Computed values

| formula | space group | theory | bulk modulus K [GPa] |
|---|---|---|---|
| rhombohedral ordered In0.4Al0.6As0.8P0.2 | R3m | PET-OMAD-S (machine-learned potential) | 64 |
| hexagonal LaNi2Al3 | P6/mmm | MACE-MPA-0 (machine-learned potential) | 97 |
| tetragonal BaPt2Ga2 | I4/mmm | DFT (PBEsol) | 92 |
| tetragonal BaEu3Zn2 | P4mm | PET-OMat-S (machine-learned potential) | 19 |